Q: What does HSE06 hybrid DFT give for CuGaI4 (I-4, #82) (at 2 GPa)?
A: The theoretical E_g^dir is 2.949 eV.

Q: What does HSE06 hybrid DFT give for Sr2ZnCdO2S2 (Cm, #8)?
A: The theoretical E_g^dir is 3.287 eV and the m_h* (harmonic average over directions) is 0.566 mₑ.

Q: What does HSE06 hybrid DFT give for LiZn2ScSe4 (I-42m)?
A: The theoretical E_g^dir is 3.238 eV.

Task: estimate the sX-LDA result for MgCd2P2 (P-3m1, #164).
Answer: theoretical E_g^dir 0.783 eV